Computed values

intermediate in the aqueous cleavage of the B-O bond of BF2-OSi(OH)3 (a cluster model of borosilicate glass) by H3PO4, 3 further explicit waters, etchant at 1 mol/L, associative path; at this point: adduct / ωB97M-V/SMD//B3LYP-D4 / B–O(leaving group) Wiberg bond index: 0.81 / intrinsic atomic orbital (IAO) charge on the B center: 1.00 e / IAO charge on the leaving O: -0.92 e
intermediate in the aqueous cleavage of the B-O bond of B(OH)2-OSi(OH)3 (a cluster model of borosilicate glass) by OH⁻, 4 further explicit waters, etchant at 1 mol/L, associative path; at this point: adduct / ωB97M-V/SMD//B3LYP-D4 / B–O(leaving group) Wiberg bond index: 0.78 / intrinsic atomic orbital (IAO) charge on the B center: 0.87 e / IAO charge on the leaving O: -0.91 e
first intermediate in the aqueous cleavage of the B-O bond of B(OH)2-OSi(OH)3 (a cluster model of borosilicate glass) by acid hydrolysis with H3O⁺, 6 further explicit waters, etchant at 1 mol/L, associative path; at this point: adduct / ωB97M-V/SMD//B3LYP-D4 / B–O(leaving group) Wiberg bond index: 0.82 / intrinsic atomic orbital (IAO) charge on the B center: 0.88 e / IAO charge on the leaving O: -0.89 e
second transition state in the aqueous cleavage of the B-O bond of BF2-OSi(OH)3 (a cluster model of borosilicate glass) by H3PO4 with H3O⁺, 3 further explicit waters, etchant at 1 mol/L, its parts already together, associative path; at this point: H transfer / ωB97M-V/SMD//B3LYP-D4 / B–O(leaving group) Wiberg bond index: 0.68 / intrinsic atomic orbital (IAO) charge on the B center: 1.02 e / IAO charge on the leaving O: -0.83 e